First-principles data

We ran HSE12s on O6PbRaTe in P312, No. 149 and found that its me* is 0.42 mₑ.